PET-MAD-S 1.6 (machine-learned potential) predicts that Al substituting for In (site 2 of 4) in In4Ga3P3Sb4 (P1) (1 in 8) has a ΔE_sub of -0.19 eV.
DFT (r2SCAN) gives Ni2Sc2Zr3 (C2/m) a separation of the closest pair of atoms of 2.576 angstrom.
DFT-PBEsol predicts that a neutral Mg monovacancy (site 3 of 3) in Mg3N4SnSr (Cm) (27-atom supercell, referenced to the pure elements) has an energy of formation of 5.83 eV.
N12-SX gives the (001) surface of Mg3O6W (P21/c) (11.3 Å thick film) (remark: doubtful: it includes the strain energy of another functional's geometry) a surface energy σ of 1.21 J m-2.